DFT-HSE06 run on InAl3As4 in P-43m, niobium on the aluminum site, an ordered alloy finished: shortest Nb–As separation, defect charge -1 = 2.57 angstrom, niobium displacement from the lattice site in the -1 charge state = 0.02 angstrom
HSE06 on r²SCAN+rVV10 geometries run on a free-standing (011) film of 4 cation layers cut from polar orthorhombic (Pca21) Hf0.5Zr0.5O2, polar axis c, Hf and Zr in alternate planes, with 3 H2O taken up on each face and 1 × (H⁺ taken off on the positive face and H⁺ added on the negative face) per 37 Å² cell (remark: not checked against measurements; some molecules are loosely bound and turn easily; sensitive to the arrangement of H; the k-mesh can miss a band edge) finished: Eea relative to the bulk conduction-band edge (negatively polarised face) = 1.63 eV
DFT-r2SCAN run on amorphous indium-zinc oxide (1:3 In:Zn), O atom (of a hydroxyl; neighbours Zn at 1.92 Å (which has 4 O), Zn at 2.13 Å (4 O); H at 0.967 Å; 0.97 Å from the defect) at interstitial H (charge -1; as a hydroxyl; nearest metals Zn at 2.5 Å, Zn at 2.6 Å, Zn at 2.7 Å, Zn at 2.7 Å and In at 2.9 Å) (remark: not checked against measurements; a learned potential made the glass; it may ionize in a larger cell; metals trap two of the electrons, and in HSE06 such forms are almost never as stable as charge +1; includes a lasting rearrangement of the glass; without the cell's charged background, about 0.2 eV higher per unit of positive charge; with the core hole its sign may differ) finished: O 1s BE shift (initial state only) vs. mean O BE of the defect-free film = -0.09 eV, change in the atom's initial-state O 1s binding energy on introducing the defect = 0.15 eV
r²SCAN-D4/SMD//B3LYP-D4 run on Si–N bond cleavage by H3PO4 at SiF2-NH in the SiF2NH(SiH2NH)3 ring (silicon nitride cluster model) in aqueous solution, 3 further explicit waters, etchant at 1 mol/L, associative path (remark: this method missed its lab check) finished: Gibbs energy change ΔG for forming the prereaction complex from the separated reactants at 25 °C = 18.8 kJ mol⁻¹, G_rel of the Si–O bond-forming, H-transfer transition state TS1 (25 °C, zero at separated reactants) = 45.7 kJ mol⁻¹, ΔG of the first intermediate (adduct) vs. separated reactants at 25 °C = -10.3 kJ mol⁻¹, second-intermediate free energy referenced to the free reactants (adduct, 25 °C) = -7.7 kJ mol⁻¹, Gibbs free energy of TS2 (Si–N bond cleavage) relative to the separated reactants at 25 °C = 19.9 kJ mol⁻¹, Gibbs energy ΔG of the post-reactive complex relative to the reactants at infinite separation (25 °C) = -43.1 kJ mol⁻¹
r²SCAN+rVV10 run on shorted thin-film capacitor of wurtzite-structured Al0.67Sc0.33N(0001) with Ta-terminated TaN(111) as top and bottom electrodes, 8 cation planes thick, ordered alloy with zigzag chains of the rarer cation, rock-salt TaN strained to fit the film, abrupt single-domain model, polarized from bottom to top, with one N moved from the film's outermost layer into the electrode at the bottom interface, one per 55 Å², neutral cell, planes counted from the interface that the polarization points away from (remark: not checked against measurements; the electrode is strained by up to 5.4%; an electrode reconstructed) finished: average Bader charge of the cations in cation plane 7 = 2.22 e, average Bader charge of the cations in cation plane 8 = 1.68 e
LDA on r²SCAN+rVV10 geometries run on short-circuited Ir/PbZr0.5Ti0.5O3/Ir heterostructure (tetragonal P4mm film, all layers (001)-oriented), 16 cation planes thick, ending in (Zr,Ti)O2 below and PbO above, ordered alloy, fcc Ir strained to fit the film, abrupt single-domain model, polarized toward the top interface (remark: the same calculation in HSE06 missed its lab check) finished: electron barrier Φe at the interface with negative bound polarization charge = 0.92 eV, electron Schottky barrier height with polarization pointing toward the interface = 1.11 eV, depth of the valence-band maximum below the electrode Fermi level (P away from the interface) = 1.41 eV, Φp (P pointing toward the interface) = 1.22 eV
DFT-HSE06 run on interstitial H near the interface of SiO2 on relaxed Si0.75Ge0.25(001), 8.6 Å into the Si0.75Ge0.25 from interface 1, bonded to 2 Si at charge +1, bonded to 1 Si at charge -1 (remark: one site in one model; a metastable level; its depth differs with its charge; this method missed its lab check; includes rebonding) finished: Franck–Condon (vertical) charge transition level, -1 → 0, above the Si0.75Ge0.25 valence band edge = 0.09 eV, ionic relaxation energy in charge state 0 after a vertical transition from charge state -1 = 0.19 eV, ΔQ (0/-1) = 5.7 amu^½ Å
RPBE on r²SCAN geometries run on NbSi2 in P6222, Os migration by the vacancy mechanism, on Nb's site, paired with a vacancy of Nb, rich limits set by the pure elements or spontaneous vacancies, ignoring other compounds (remark: the same calculation in r2SCAN missed its lab check; an upper bound; diffusion in real samples may be far faster) finished: activation energy for diffusion including vacancy formation in the niobium-rich limit = 8.13 eV, activation energy for diffusion including vacancy formation in the silicon-rich limit = 6.55 eV
DFT-r2SCAN run on a-In–Ga–Zn–O with cation ratio In:Ga:Zn = 2:1:3, Zn atom (neighbours O at 1.95, 1.96 and 2.00 Å; H at 1.66 Å; nearest metal Zn at 2.76 Å; 1.66 Å from the defect) at an O vacancy holding one H (charge +1; as H on metal; the missing O was bonded to 1 Ga and 3 Zn; nearest metals Zn at 1.8 Å, Zn at 2.0 Å, Zn at 2.3 Å, Ga at 2.9 Å and Zn at 3.4 Å) (remark: such values missed their lab check; a learned potential made the glass) finished: QCC C_Q for Zn-67 = 9.1 MHz, ηQ = 0.68
r²SCAN on HSE06 geometries run on monoclinic zirconium(IV) oxide, tellurium on the oxygen site, charge +1, spin 1/2, on the O site with 3 Zr at a mean 2.09 Å, about C1 symmetry, nucleus: O with 4 Zr at 2.09 to 2.38 Å, 2.87 Å from the atom with the most spin (remark: this charge is never the stable one) finished: ¹⁷O nuclear quadrupole coupling e²Qq/h = -1.09 MHz, Voronoi atomic spin population ρ = 0.014 electrons
DFT-HSE06 run on ZB gallium monoarsenide, iron interstitial, charge +1, spin 3/2, about C3v symmetry, nucleus: Ga with 4 As at 2.39 to 2.50 Å and 1 Fe at 2.62 Å, 2.62 Å from the atom with the most spin (remark: the isotropic part lacks core polarization) finished: ⁶⁹Ga isotropic hyperfine coupling = -20.4 MHz, Ga-69 dipolar hyperfine constant A_dip (A∥ = A_iso + 2A_dip) = -0.25 MHz
DD-PBE0 on HSE06 geometries run on diamond cubic elemental silicon in Fd-3m, complex of substitutional selenium and a nickel interstitial, charge +1, spin 1/2, about Cs symmetry, nucleus: Si with 4 Si at 2.35 to 2.36 Å, 7.89 Å from the atom with the most spin, mean of 2 alike (remark: probably depends on the cell's size; the isotropic part lacks core polarization) finished: A_iso(²⁹Si) = -10.8 MHz, A_dip(²⁹Si) (A∥ = A_iso + 2A_dip) = -0.87 MHz
rev-vdW-DF2 run on clean (111) surface of silver, band of the rock of CH3 bonded to Si (mixed with the antisymmetric Si-C stretch of CH3 bonded to Si; the 3rd highest in wavenumber of 3 such; 2 modes per cell) at the reacting site after the step SiMe3(NMe2) → SiMe3* + NMe2*, 1.2 nm² cell (remark: not checked against measurements; the product may have lower forms) finished: infrared intensity per cell for polarization perpendicular to the surface = 0.1 km/mol
RPBE on r²SCAN geometries run on Ni2Si in Pnma, Li on Si's site (remark: not checked against measurements) finished: dissolution energy of Li with elemental bulk Li and Si as reference states = 0.80 eV
DD-r²SCAN run on alpha-aluminum(III) oxide, complex of lanthanum on the aluminum site and silicon on the aluminum site, in its lowest form at each charge (remark: the pair may not be bound; not checked against measurements) finished: (2+/+) thermodynamic transition level above the valence band edge = 1.44 eV, dε(+2/+1)/dP, referenced to the VBM = -9 meV/GPa, d[EC − ε(+2/+1)]/dP = 60 meV/GPa
DFT-r2SCAN run on CoSi2 (cobalt disilicide) in Fm-3m, hafnium diffusion via vacancies, starting from Hf on Co's site and a vacancy of Co, whose lowest pair has Hf moved to Si's site (remark: a structure wasn't relaxed in its final electronic state) finished: Bader charge on Hf in the most stable configuration = 1.55 e, magnetic moment of Hf in the lowest-energy state = 0 μ_B, relaxation volume in the lowest-energy state = 11.4 Å3, shortest Hf-Co distance in the lowest-energy state = 2.52 angstrom, shortest Hf-Si distance in the lowest-energy state = 2.60 angstrom
r²SCAN-D4//ωB97X-D3(BJ) run on WBr5 + SiH2Cl2 → W(SiHCl2)Br4 + HBr (silylation, gas phase) (remark: not checked against measurements; strong spin-orbit coupling is left out; an atom bridges the metal and another atom in the product) finished: enthalpy change from reactants to products at 298 K = 73.0 kJ mol⁻¹
r²SCAN+rVV10 run on α-cristobalite SiO2(101) with a single-silanol density of 4.9 nm⁻², reaction Al-O-H* + Zr(NMe2)4 → Al-O-Zr(NMe2)3* + HNMe2 (next cycle's ligand exchange; following O-H* + AlMe3 → O-AlMe2* + CH4 and then O-AlMe2* + H2O → O-AlMe(OH)* + CH4 and then O-AlMe(OH)* + H2O → O-Al(OH)2* + CH4; the grafted Al is bonded to one O and one OH of the surface), 1.63 nm² cell (remark: other bonds change too; the starting surface has a lower form) finished: TS bond length of the new H-N bond = 1.50 angstrom, TS bond length of the new Zr-O bond = 2.18 angstrom, TS bond length of the scissile O-H bond = 1.10 angstrom, TS bond length of the scissile Zr-N bond = 2.20 angstrom, lower bound for the imaginary frequency ν‡ at the saddle point = 601 1/cm
CCSD(T)//PBE0-D3(BJ) run on gas-phase reaction RhCl3 → RhCl2 + Cl (remark: not checked against measurements; a ground state's spin is unsure; the program warned about an electronic state) finished: bond strength as the dissociation enthalpy at T = 298 K = 201.4 kJ mol⁻¹
HSE06 on r²SCAN+rVV10 geometries run on wurtzite GaN co-doped with Zn (16.7% of cation sites) and Si (16.7% of cation sites), (0001) film at -2% biaxial strain, one quasi-random Ga32Zn8Si8N48 cell (remark: this method missed its lab check) finished: computed bandgap energy (counting any defect levels) = 2.72 eV
DFT-PBEsol run on β-phase Si3N4 (0001) surface with areal densities of 6.0 NH2/nm² and 6.0 NH/nm², band of the Hf-N stretch of NH2 bonded to Hf (mixed with the rock of NH2 bonded to Hf and Si; one mode per cell) at the reacting site after the step N-HfCl3* + NH3 → N-HfCl2(NH2)* + HCl (earlier: HfCl4 binds at N-H and loses Cl as HCl), 1.5 nm² cell (remark: not checked against measurements; the product may have lower forms; less sure, as it couples to atoms that were held; rough, from few k-points) finished: per-cell infrared absorption intensity summed over x and y in the surface plane = 200 km/mol
DD-RSH-CAM run on rutile titanium(IV) oxide in P42/mnm, erbium on the titanium site (remark: this method missed its lab check; 4f levels left out) finished: (+/−) thermodynamic transition level below the conduction band edge = 3.19 eV
CCSD(T)//ωB97X-D3(BJ) run on protonolysis reaction ZrF4 + CH3CH(CH3)OH → Zr(CH3CH(CH3)O)F3 + HF in the gas phase (remark: the same calculation in ωB97M-V missed its lab check on activation energies; the saddle lies below the separated products; its basis overbinds saddles with such heavy atoms, so the barrier is probably too low) finished: H(TS) − H(separated reactants) at 298 K on the singlet (S = 0) surface = -16.5 kJ mol⁻¹
rev-vdW-DF2 run on NO occupying one S site in an unsupported 1T-phase SnS2 monolayer (remark: the same atoms are lower as another defect; such values missed their lab check) finished: (+/0) thermodynamic transition level above the valence band edge = 0.13 eV, donor ionization energy (+/0) = 1.35 eV, defect level ε(+1/0) with respect to the vacuum level = -6.81 eV